Within the study of adsorption in BEEF-vdW (on RPBE's structures), a (001)-oriented Co3Sc2Si5 surface in C2/c, #15 is found to have a spread of the adsorption energy of O over BEEF-vdW's ensemble of 0.24 eV, a spread of the adsorption energy of N over BEEF-vdW's ensemble of 0.30 eV and a spread of the adsorption energy of N less that of O over BEEF-vdW's ensemble of 0.22 eV.

Within the study of adsorption in BEEF-vdW (on RPBE's structures), a (0001)-oriented Be3Ta surface in R-3m, #166 is found to have a spread of the adsorption energy of O over BEEF-vdW's ensemble of 0.46 eV.